[PBE0] layered caesium antimony iodide, at the r2SCAN+rVV10 geometry: calculated VBM–CBM gap = 2.4 eV; vs measured: band gap 2.05 eV (layered perovskite)